Calculated properties

Within GFN1-xTB (tight binding), Ga$_{2}$PAs (Cm, #8) (+4.5% (001) biaxial strain, out-of-plane dimension fixed) is found to have an energy relative to the unstrained cell of 37.86 meV/atom and a mean in-plane stress, positive in tension of 5.268 GPa.
La$_{2}$FeAlO$_{6}$ (I4/m, #87) (+3% isotropic strain within the (110) plane) was studied in PBE, where its lattice constant c equals 7.990 Å.
Within PBEsol, CoCuSn$_{2}$ (P-3m1, #164) (-0.5% isotropic strain within the (11-20) plane) is found to have a density of states within about 0.2 eV of the Fermi level of 0.629 states/eV per atom, a mean Fermi velocity of 5.476 10⁵ m/s, an energy relative to the unstrained cell of 0.533 meV/atom and a mean in-plane stress, positive in tension of -0.796 GPa.
Within PBEsol, Ba$_{2}$SrTi$_{3}$O$_{9}$ (P4mm, #99) (-2.4% isotropic strain within the (001) plane) is found to have a calculated band gap of 1.8 eV.